| crystal | symmetry | functional | result |
|---|---|---|---|
| beta-Ta | P42/mnm | r2SCAN | E_f -0.01 eV/atom |
| CuBe2AlTe4 | I-4 | HSE06 | theoretical band gap Eg 2.39 eV |
| Zn3Sc2N4 | P63/mmc | r2SCAN | atomic volume 11.4 A^3/atom |
| Be3WN4 | Pmn21, no. 31 | r2SCAN+rVV10 | shear elastic modulus 116 GPa; elastic modulus (E) 291 GPa |
| Ir2HfIn | I4/mmm, no. 139 | r2SCAN | net magnetization 0.00 μB per atom |
| AcTaO4 | Cmc21 | r2SCAN | optical dielectric constant 4.53; wavenumber of the lowest optical phonon at the Γ point 36 cm^-1; max. Gamma-point phonon frequency (incl. LO/TO splitting) 824 cm^-1; mean wavenumber of the polar vibrational modes 85 cm^-1 |
| Cs2Ge2O3 | I213, no. 199 | HSE06 | theoretical lowest direct bandgap 2.41 eV |
| Pd6SiAs | Pmc21, no. 26 | MS2 | E_f -0.46 eV/atom |